{"formula": "half-Heusler TbNiSb", "sg": "F-43m", "xc": "r2SCAN", "nearest neighbours (Ni–Sb) [Å]": 2.74, "nearest neighbours (Tb–Ni) [Å]": 2.74}